Simulation summary

We ran LAK on r2SCAN geometries on a Zn atom (neighbours O at 1.97, 2.00, 2.06 and 2.16 Å; H at 1.66 Å; nearest metal Zn at 2.63 Å; 1.66 Å from the defect) at interstitial H (charge 0; as H on metal; nearest metals Zn at 1.7 Å, Ga at 3.0 Å, Zn at 3.4 Å, In at 3.4 Å and In at 3.5 Å) in amorphous In-Ga-Zn oxide (In:Ga:Zn = 2:1:2) (remark: a learned potential made the glass; the structure isn't a minimum in HSE06; the isotropic part lacks core polarization; this form is never the stable one in HSE06) and found that its ⁶⁷Zn isotropic hf coupling is -11.9 MHz, its smallest-magnitude principal value of the ⁶⁷Zn hyperfine tensor is 18.4 MHz, its principal ⁶⁷Zn hyperfine coupling constant of intermediate magnitude is -25.2 MHz and its ⁶⁷Zn hyperfine tensor eigenvalue of greatest magnitude is -28.9 MHz.
When H_ad on the Si-terminated Mo₃Si(110) slab already carrying 7.4 Br adatoms per nm² (lateral cell area: 1.35 nm²) is calculated with RPBE//rev-vdW-DF2 (remark: the same calculation in rev-vdW-DF2 missed its lab check on clean surfaces), the H₂(g)-referenced formation energy is 0.01 eV and the change in adsorption energy relative to the clean surface (positive = weaker binding) is -0.05 eV.
When an O atom (bonded to 4 In; 2.70 Å from the defect) at interstitial H (charge -1; as a hydroxyl; nearest metals Zn at 2.5 Å, In at 2.6 Å, In at 2.7 Å, Zn at 2.8 Å and In at 2.8 Å) in In-Zn-O in the amorphous phase (In:Zn at. ratio 1:1) is calculated with r2SCAN meta-GGA (remark: such values missed their lab check; a learned potential made the glass; it may ionize in a larger cell; metals trap two of the electrons, and in HSE06 such forms are almost never as stable as charge +1; includes a lasting rearrangement of the glass), the ¹⁷O NMR quadrupolar coupling parameter C_Q is -2.96 MHz and the EFG asymmetry parameter η is 0.49.
When gamma-CuTi is calculated with RPBE (remark: not checked against measurements), the electron-phonon coupling parameter is 0.290, the electron–phonon transport coupling parameter λtr for current along a is 0.296, the λtr,c is 0.294 and the logarithmic average phonon frequency ω_log is 18.7 meV.
We ran r2SCAN meta-GGA on the silicon-oxygen pair (Si_Al–O_N) in wurtzite aluminium nitride (in the q = 0 charge state) and found that its Bader partial charge q on one aluminum atom lying 2.1 Å from the defect center is 2.41 e, its Bader partial charge q on one aluminum atom lying 2.2 Å from the defect center is 2.41 e, its Bader partial charge q on one aluminum atom lying 2.3 Å from the defect center is 2.41 e, its Bader partial charge q on one nitrogen atom lying 2.6 Å from the defect center is -2.38 e, its Bader partial charge q on one nitrogen atom lying 2.7 Å from the defect center is -2.38 e and its Bader partial charge q on one nitrogen atom lying 2.8 Å from the defect center is -2.41 e.
When the reaction Mo((CH3)3CNH2)((CH3)3CN)(NH2)* → Mo((CH3)3CN)(NH2)* + (CH3)3CNH2* on Mo/N-terminated β-Mo2N(001) is calculated with rev-vdW-DF2 (remark: the saddle is mainly another motion than the bond's breaking), the r(Mo···N) of the scissile bond in the transition structure is 3.26 Å, the magnitude of the TS imaginary frequency with the slab atoms held fixed is 57 cm^-1, the transition-state net Bader charge of the adsorbate is -0.61 e and the ΔZPE‡ (forward) is -0.10 eV.
We ran HSE06-D3(BJ)//r2SCAN+rVV10 on the etch step *Zn + *OH + HCl(g) → *Zn-Cl + H2O(g) (HCl turning OH into H2O) on hydroxylated wurtzite ZnO(0001), with 5.6 bridging OH per nm² (A = 1.08 nm² per surface cell) (remark: not checked against measurements; the polar slab has an unscreened field) and found that its reaction energy from the separated reactants to the separated products is -1.19 eV, its ΔE (separated reactants → separated products, best site) is -1.36 eV, its reaction energy with products still adsorbed, relative to the separated reactants is -2.30 eV and its energy of the desorbed gaseous product relative to its adsorbed state is 1.10 eV.
We ran PBE0-D3(BJ)//ωB97X-D3(BJ) on the gas-phase dissociative electron attachment e⁻ + GeHFCl → GeHCl⁻ + F (remark: not checked against measurements) and found that its thermochemical onset at 0 K is 2.46 eV.
We ran ωB97M-V/C-PCM//B3LYP-D4 on Ge–Ge oxidation in Ge(OH)₃–GeH₃ (Ge cluster model) by CH3CO3H(aq) (3 more waters included explicitly, 1 mol dm⁻³ etchant, oxidation proceeds stepwise) (remark: this method missed its lab check; the change with temperature is unreliable; ωB97M-V's barriers for Ge and SiGe are far above those from measured etch rates) and found that its log10 of the reaction rate per bond in 1/s from the Eyring equation at 80 °C with 1 M etchant is -7.8.
When loss of one Br atom from adsorbed SiBrCH₃ to the surface, forming SiCH₃* and Br*, on Si-terminated WSi₂(112) in the tetragonal phase is calculated with RPBE//rev-vdW-DF2 (remark: not checked against measurements), the ΔEr (each adsorbed species calculated separately) is -0.41 eV.
When wurtzite-structure GaN containing 25 at.% calcium and 25 at.% titanium relative to total cations (zero external stress, random alloy modelled by one Ga₂₄Ca₁₂Ti₁₂N₄₈ SQS) is calculated with r2SCAN+rVV10, the crystal density is 4.566 g cm⁻³, the effective polar phonon frequency perpendicular to the c axis is 501 cm^-1 and the effective frequency of polar phonons polarised along c is 440 cm^-1.
When the gas-phase dissociation RhH(chd)⁺ (rearranged) → Rh(chd) + H⁺ (chd: 1,3-cyclohexadiene) is calculated with ωB97M-V//ωB97X-D3(BJ) (remark: not checked against measurements), the energy of dissociation at 0 K is 10.00 eV.
We ran B3LYP-D4/C-PCM with no outer waters on [Ru(OH)₂(H₂O)₄](aq) (dist. oct., spin mult. 1) and found that its highest harmonic frequency is 3802 cm^-1.
When the jump of one solute Re atom into a neighboring Ru vacancy in Ru [P63/mmc] (2.7 Å jump with fractional vector 1, 1, 0) is calculated with RPBE (remark: not checked against measurements), the migration barrier is 2.35 eV.
We ran HISS on interstitial H in amorphous In-Ga oxide (In:Ga = 1:1) (180-atom sample no. 1) (remark: a learned potential made the glass; not checked against measurements) and found that its level depth EC − ε(+1/-1) with each charge at its own most stable site (charge -1 limited to the hydride form) is -0.75 eV and its EC − ε(+1/-1) with each charge state at its lowest-energy site is -0.55 eV.
We ran r2SCAN meta-GGA on the Σ29 (730)[001] symmetric tilt grain boundary in bcc Mo and found that its largest interstitial void radius, measured to the nearest nucleus is 2.15 Å.